OH-terminated α-cristobalite SiO2(101) with 4.9 single Si-OH groups per nm², band of the O-H stretch of hydrogen-bonded OH bonded to Si (2 modes per cell) at the reacting site before the step Hf-O-H* + AlMe3 → Hf-O-AlMe2* + CH4 (earlier: HfCl4 binds at O-H and loses Cl as HCl, then H2O replaces the grafted group's Cl with OH, releasing HCl (three times)), lateral cell size 1.6 nm²; PBEsol; average length of the stretching bonds: 1.004 Å